## NiBe16Si16As32 [P2]
r2SCAN results
magnetic moment per atom: 0.00 μB per atom

## Cs2BaIn4B4N4 [P-6m2]
r2SCAN+rVV10 results
magnetic moment per atom: 0.00 μB per atom

## La32RuTe23 [I-4]
r2SCAN+rVV10 results
magnetic moment per atom: 0.00 μB per atom

## Ir6Pt2B8Br3 [P-1]
r2SCAN results
magnetic moment per atom: 0.00 μB per atom

## Na8Ba3SrMg4(PO4)8 [P-3]
PBEsol results
magnetic moment per atom: 0.00 μB per atom

## marcasite LiO2 [Pnnm]
r2SCAN+rVV10 results
magnetic moment per atom: 0.00 μB per atom

## Zn2SnSiAs4 [I-4]
r2SCANh results
magnetic moment per atom: 0.00 μB per atom

## La3SiTe2 [I4/mmm]
r2SCAN+rVV10 results
magnetic moment per atom: 0.00 μB per atom

## Ca3Cu12MgO16 [Fm-3]
HSE06 results
magnetic moment per atom: 0.00 μB per atom

## ScGa3O6 [P21/m]
HSE06 results
magnetic moment per atom: 0.00 μB per atom

## Sr2ZnWO6 [P21/c]
r2SCAN results
magnetic moment per atom: 0.00 μB per atom

## FeCoAl2 [I4/mmm]
r2SCAN results
magnetic moment per atom: 0.00 μB per atom